DFT results

The reaction O-H* + Ru(EtCp)2 → O-Ru(EtCp)* + EtCpH (Ru(EtCp)2 = bis(ethylcyclopentadienyl)ruthenium) at a full inhibitor layer of 2,2,6,6-tetramethyl-3,5-heptanedione (enol) (bound by Hthd + OH* → C11H19O2* + H2O; 1.4 per nm²) on a-SiO2 slab with 4.1 surface OH per nm² (slab cell with a surface area of 1.45 nm²) was studied in r2SCAN+rVV10 (remark: one patch of a glass that a learned potential made; the reference layer relaxed to a lower form; the slab has a lower form), where its Bader atomic charge of the O atom taking part in the reaction, at the transition state equals -1.54 e, its Bader atomic charge of the H atom taking part in the reaction, at the transition state equals 0.26 e, its Bader atomic charge of the Ru atom taking part in the reaction, at the transition state equals 0.79 e and its Bader atomic charge of the C atom taking part in the reaction, at the transition state equals -0.14 e.